Computed values

1. MoV11 (space group Immm): HSE DOS within ~0.4 eV of EF 1.183 states/eV per atom
2. GeMn2Ni3 (space group P63/mmc): HSE DOS within ~0.4 eV of EF 0.330 states/eV per atom, degree of spin polarisation around EF -1.37 %, maximum local spin moment 4.286 Bohr magnetons
3. Co3Fe (space group Pmmn), under 7.5 GPa pressure: BEEF-vdW DOS within ~0.4 eV of EF 1.449 states/eV per atom, degree of spin polarisation around EF -3.44 %, maximum local spin moment 2.357 Bohr magnetons
4. C6Nb2Si3W (space group P3m1), shear strain of +2.25% between the [11-20] and [0001] directions: GGA-PBEsol DOS within ~0.4 eV of EF 0.385 states/eV per atom, E_strain 0.958 meV atom⁻¹, shear stress σs 1.113 GPa
5. PtSSe (space group P3m1): LDA DOS within ~0.4 eV of EF 0.213 states/eV per atom
6. BaNbO6PbTi (space group I4/mmm), under 1.5 GPa pressure: HSE DOS within ~0.4 eV of EF 0.184 states/eV per atom
7. BaCoFeP2 (space group I-4m2): HSE DOS within ~0.4 eV of EF 0.287 states/eV per atom
8. CN5Ti3W3 (space group P3m1): r²SCAN+rVV10 DOS within ~0.4 eV of EF 0.429 states/eV per atom
9. Se6Sn5 (space group R-3m): SCAN DOS within ~0.4 eV of EF 0.395 states/eV per atom
10. Lu3IrCo2 (space group P-3m1): GGA-PBEsol DOS within ~0.4 eV of EF 0.534 states/eV per atom, degree of spin polarisation around EF -0.38 %, maximum local spin moment 0.545 Bohr magnetons
11. Al5GaN5Sb (space group P3m1), ε_biax = +2.25% in the (0001) plane: HSE DOS within ~0.4 eV of EF 0.076 states/eV per atom
12. Ag3FeNi12 (space group P4/mmm): HSE12s (remark: doubtful: the cells may be in different spin or electronic states, so their differences needn't come from the stated change) DOS within ~0.4 eV of EF 0.357 states/eV per atom, degree of spin polarisation around EF -39.91 %, maximum local spin moment 3.546 Bohr magnetons